DFT results

- LaGdPI2 in P3m1: r2SCAN+rVV10 electronic density of states N(EF) with SO coupling 0.30 per eV per atom
- alpha-NaMnO2 in C2/m: r2SCAN+U shifted to the HSE06 gap threshold energy for direct absorption of 1 per micrometer 3.71 eV, calculated absorption onset energy minus bandgap 0.08 eV, threshold energy for direct absorption of 10 per micrometer 5.09 eV, α at 589 nm (direct transitions only) 0.00 per μm, limiting efficiency of a 0.5-micrometre-thick solar cell based on the direct absorption spectrum 0.5 %
- SrAgZn2In in Imm2: DFT-r2SCAN interband contribution to ε2 at 3 eV 6.5, interband contribution to ε2 at 5 eV 4.0
- Bi6VO8(PO4)2 in C2: r2SCAN+U calculated bandgap energy 2.09 eV
- RbCe2CuS4 in Cmcm: r2SCAN+rVV10 maximum spin moment within an atomic sphere 0.99 μ_B, energy of the lowest competing magnetic order relative to the lowest altermagnetic order -0.6 meV per magnetic atom
- LaSc2Fe9 in R-3m: r2SCAN + spin-orbit coupling magnetocrystalline anisotropy coefficient -0.60 MJ/m³, E_MAE -0.075 meV per magnetic atom, spin-only saturation magnetization μ₀M_s 1.23 T
- CsLiPtCl6 in P312: DFT-HSE06 calculated direct band gap 3.53 eV, calculated band-gap energy (incl. SOC) 3.41 eV, calculated minimum vertical band gap in the presence of SOC 3.41 eV
- Ti3Nb2In3 in Immm: DFT-r2SCAN D_calc 7.37 g/cm3